Simulation summary

Q: What does r2SCAN meta-GGA give for L21 AlCo2Ti?
A: The shear elastic modulus is 123 GPa and the Young's modulus (Y) is 299 GPa.

Q: What does r2SCAN meta-GGA give for Ru7RhSi8 in Pm-3m?
A: The shear elastic modulus is 125 GPa and the Young's modulus (Y) is 326 GPa.

Q: What does r2SCAN meta-GGA give for CNZr2 in P4/mmm, #123?
A: The shear elastic modulus is 184 GPa and the Young's modulus (Y) is 443 GPa.

Task: estimate the r2SCAN meta-GGA result for LaO6Ta2 in C2/m, #12.
Answer: shear elastic modulus 65 GPa and Young's modulus (Y) 169 GPa

Task: estimate the r2SCAN meta-GGA result for HfMo7 in C2/m, #12.
Answer: shear elastic modulus 106 GPa and Young's modulus (Y) 278 GPa

Q: What does r2SCAN+rVV10 give for CuPt7Sn8Te8 in P1, #1?
A: The shear elastic modulus is 54 GPa and the Young's modulus (Y) is 138 GPa.

Task: estimate the r2SCAN+rVV10 result for In2LuNaSc2Se6 in Cmcm, #63.
Answer: shear elastic modulus 27 GPa and Young's modulus (Y) 67 GPa

Q: What does r2SCAN+rVV10 give for Bi3InS6 in R3m, #160?
A: The shear elastic modulus is 17 GPa and the Young's modulus (Y) is 43 GPa.